DFT results

HSE06 run on Ge3Si4C3 (No. 8), ε_biax = +1.5% in the (100) plane, all other strains zero finished: density of states N(E) averaged over approximately E_F ± 0.2 eV = 0.074 states/eV per atom, strain energy per atom = 5.769 meV/atom, mean in-plane stress (negative in compression) = 4.030 GPa
optB86b-vdW run on Ta2Se3 (No. 11), -3% (001) biaxial strain finished: density of states N(E) averaged over approximately E_F ± 0.2 eV = 0.416 states/eV per atom